First-principles data

A surface Hf atom (bonded to 5 O, and to Cl of the adsorbate; 0.9 Å below the adsorbate-free surface's top heavy atom; one of 2 alike) beside reacted TiCl4 (split into Cl3Ti (on Hf and O) and Cl (on Hf)) on bare monoclinic HfO2(001) (coverage 0.95 per nm²) was studied in r²SCAN ΔSCF on r²SCAN+rVV10 geometries (remark: its lab check passed, but had no case like this; the surface is metastable, as it has a lower form; other products may be lower; less sure for a transition metal in a compound), where its Hf 4f7/2 chemical shift referenced to the substrate's own Hf 4f7/2 line equals -0.16 eV, its initial-state Hf 4f7/2 chemical shift referenced to the substrate signal equals -0.28 eV and its Hf 4f7/2 core-level shift from the substrate line (final-state part only) equals 0.12 eV.

A Hf atom (bonded to 4 F, and to O of the surface) of intact adsorbed HfF4 on (101) face of alpha-cristobalite SiO2 with 2.4 O-bound trimethylsilyl groups and 2.4 OH groups per square nanometre (coverage 0.61 per nm²) was studied in HSE06 ΔSCF on r²SCAN+rVV10 geometries (remark: not checked against measurements; one of several forms of this termination; less sure for a transition metal in a compound), where its Hf 4f7/2 core-level shift with respect to Hf bound to 4 F atoms in gaseous HfF4 equals -2.18 eV.